Simulation summary

1. MnAl₃₀GeO₄₈ in P1: r²SCAN (remark: the magnetic order is undecided) maximum atomic magnetic moment μ_max 4.01 Bohr magnetons
2. Zr₄CuAl₇ in P-3m1: r²SCAN maximum atomic magnetic moment μ_max 0.25 Bohr magnetons, magnetization 0.06 T, spin polarization ratio at the Fermi energy (absolute value) 15 %, E(lowest non-FM order) − E(FM) 4 meV per magnetic atom
3. NaFeAs₂O₇ in P2₁/c: r2SCAN+U maximum atomic magnetic moment μ_max 4.03 Bohr magnetons, magnetization 0.00 T, E(lowest non-FM order) − E(FM) -17 meV per magnetic atom
4. Ca₁₅Ti₁₅Tc₂O₄₈ in P1: r²SCAN (remark: the magnetic order is undecided) maximum atomic magnetic moment μ_max 3.29 Bohr magnetons, magnetization 0.03 T, E(lowest non-FM order) − E(FM) -4 meV per magnetic atom
5. CrRuB₈ in P2₁2₁2: r²SCAN maximum atomic magnetic moment μ_max 0.86 Bohr magnetons, magnetization 0.00 T, spin polarization ratio at the Fermi energy (absolute value) 0.00 %, E(lowest non-FM order) − E(FM) -11 meV per magnetic atom
6. Ti₂Si₂O₇ in P-1: r2SCAN+U maximum atomic magnetic moment μ_max 0.71 Bohr magnetons, magnetization 0.00 T, E(lowest non-FM order) − E(FM) -3.2 meV per magnetic atom
7. Nb₂₀Co₃Pt₆Al in P2/m: r²SCAN (remark: the magnetic order is undecided) maximum atomic magnetic moment μ_max 1.60 Bohr magnetons, magnetization 0.00 T, spin polarization ratio at the Fermi energy (absolute value) 0.00 %, E(lowest non-FM order) − E(FM) -8 meV per magnetic atom
8. Y₂MnSi₄ in Amm2: r²SCAN maximum atomic magnetic moment μ_max 2.09 Bohr magnetons, magnetization 0.00 T, spin polarization ratio at the Fermi energy (absolute value) 0.00 %, E(lowest non-FM order) − E(FM) -51 meV per magnetic atom
9. CsSc4FeOsTe2 in P4/mmm: r²SCAN maximum atomic magnetic moment μ_max 1.01 Bohr magnetons, magnetization 0.00 T, E(lowest non-FM order) − E(FM) -80 meV per magnetic atom
10. Zr₃Ru₄Bi in P4/mmm: r2SCAN+rVV10 (remark: the magnetic order is undecided) maximum atomic magnetic moment μ_max 0.30 Bohr magnetons, magnetization 0.07 T, spin polarization ratio at the Fermi energy (absolute value) 81 %, E(lowest non-FM order) − E(FM) 9 meV per magnetic atom
11. V3Fe3Si2 in R-3m: r²SCAN maximum atomic magnetic moment μ_max 2.03 Bohr magnetons, magnetization 0.00 T, spin polarization ratio at the Fermi energy (absolute value) 0.00 %, E(lowest non-FM order) − E(FM) -17 meV per magnetic atom
12. ScZrNbAl₃ in R3m: r²SCAN maximum atomic magnetic moment μ_max 0.29 Bohr magnetons, magnetization 0.00 T, spin polarization ratio at the Fermi energy (absolute value) 0.00 %, E(lowest non-FM order) − E(FM) -5 meV per magnetic atom
13. Mn4RuSiB2 in I4/mcm: r²SCAN maximum atomic magnetic moment μ_max 2.73 Bohr magnetons, magnetization 1.49 T, spin polarization ratio at the Fermi energy (absolute value) 26 %, E(lowest non-FM order) − E(FM) 28 meV per magnetic atom
14. W₁₈MoNS₃₄ in P3m1: r2SCAN+rVV10 (remark: the magnetic order is undecided) maximum atomic magnetic moment μ_max 2.40 Bohr magnetons, magnetization 0.04 T, E(lowest non-FM order) − E(FM) -1 meV per magnetic atom
15. MnU₂N₄ in I4/mmm: r²SCAN (remark: the magnetic order is undecided) maximum atomic magnetic moment μ_max 2.40 Bohr magnetons, magnetization 0.00 T, spin polarization ratio at the Fermi energy (absolute value) 0.00 %
16. NaGd₂Os₅Si₅ in P4/nmm: r²SCAN (remark: the magnetic order is undecided) maximum atomic magnetic moment μ_max 7.10 Bohr magnetons, magnetization 0.75 T, spin polarization ratio at the Fermi energy (absolute value) 5 %, E(lowest non-FM order) − E(FM) 0.0 meV per magnetic atom
17. CaMnGeO₄ in Pnma: r2SCAN+U maximum atomic magnetic moment μ_max 4.20 Bohr magnetons, magnetization 0.00 T, E(lowest non-FM order) − E(FM) -14 meV per magnetic atom
18. GdTi4C2O4 in Cmc21: r²SCAN (remark: the magnetic order is undecided) maximum atomic magnetic moment μ_max 6.83 Bohr magnetons, magnetization 0.64 T, spin polarization ratio at the Fermi energy (absolute value) 4 %, E(lowest non-FM order) − E(FM) 0.0 meV per magnetic atom
19. MnFe₃Pd₄ in P4mm: r²SCAN (remark: the magnetic order is undecided) maximum atomic magnetic moment μ_max 3.76 Bohr magnetons, magnetization 0.00 T, spin polarization ratio at the Fermi energy (absolute value) 0.00 %, E(lowest non-FM order) − E(FM) -3 meV per magnetic atom
20. NiRh₃ in Pm-3m: r²SCAN maximum atomic magnetic moment μ_max 1.04 Bohr magnetons, magnetization 0.59 T, spin polarization ratio at the Fermi energy (absolute value) 34 %, E(lowest non-FM order) − E(FM) 46 meV per magnetic atom
21. HoSc₃Se in Pbcm: r²SCAN (remark: 4f moments left out; the magnetic order is undecided) maximum atomic magnetic moment μ_max 0.46 Bohr magnetons, magnetization 0.00 T, spin polarization ratio at the Fermi energy (absolute value) 0.00 %, E(lowest non-FM order) − E(FM) 0.0 meV per magnetic atom
22. KFe₁₂Sb₆ in P-31m: r²SCAN maximum atomic magnetic moment μ_max 2.72 Bohr magnetons, magnetization 1.06 T, spin polarization ratio at the Fermi energy (absolute value) 31 %, E(lowest non-FM order) − E(FM) 19.1 meV per magnetic atom
23. La₂₃TcO₂₅(O₂)₁₁F in Pm: r²SCAN (remark: the magnetic order is undecided) maximum atomic magnetic moment μ_max 1.56 Bohr magnetons, magnetization 0.03 T, E(lowest non-FM order) − E(FM) 0.0 meV per magnetic atom
24. Fe₂₂GaB₆ in F-43m: r²SCAN maximum atomic magnetic moment μ_max 3.06 Bohr magnetons, magnetization 2.05 T, spin polarization ratio at the Fermi energy (absolute value) 26 %, E(lowest non-FM order) − E(FM) 51 meV per magnetic atom
25. GdPaO4 in I41/amd: HSE06 (remark: the magnetic order is undecided) maximum atomic magnetic moment μ_max 6.89 Bohr magnetons, magnetization 0.00 T, E(lowest non-FM order) − E(FM) -1 meV per magnetic atom
26. YMnGe in P-62m: r²SCAN maximum atomic magnetic moment μ_max 3.86 Bohr magnetons, magnetization 0.00 T, spin polarization ratio at the Fermi energy (absolute value) 0.00 %, E(lowest non-FM order) − E(FM) -7 meV per magnetic atom
27. Co3ZnN in Pm-3m: r²SCAN maximum atomic magnetic moment μ_max 1.18 Bohr magnetons, magnetization 0.81 T, spin polarization ratio at the Fermi energy (absolute value) 35 %, E(lowest non-FM order) − E(FM) 41.7 meV per magnetic atom
28. NiMnF8 in P21212: r2SCAN+rVV10 maximum atomic magnetic moment μ_max 2.27 Bohr magnetons, magnetization 0.00 T, E(lowest non-FM order) − E(FM) -2.8 meV per magnetic atom
29. Mg₄Ru₇Ge₆ in Im-3m: r²SCAN maximum atomic magnetic moment μ_max 0.81 Bohr magnetons, magnetization 0.23 T, spin polarization ratio at the Fermi energy (absolute value) 27 %, E(lowest non-FM order) − E(FM) 10 meV per magnetic atom
30. Cr2MoO6 in Pbcn: r2SCAN+U (remark: the magnetic order is undecided) maximum atomic magnetic moment μ_max 2.41 Bohr magnetons, magnetization 0.76 T, E(lowest non-FM order) − E(FM) 1 meV per magnetic atom
31. AgBi₁₆Zr₁₅O₅₆ in P1: r²SCAN (remark: the magnetic order is undecided) maximum atomic magnetic moment μ_max 0.23 Bohr magnetons, magnetization 0.01 T
32. GdSiS₃ in P2₁/c: r²SCAN (remark: the magnetic order is undecided) maximum atomic magnetic moment μ_max 6.98 Bohr magnetons, magnetization 0.00 T, E(lowest non-FM order) − E(FM) 0.0 meV per magnetic atom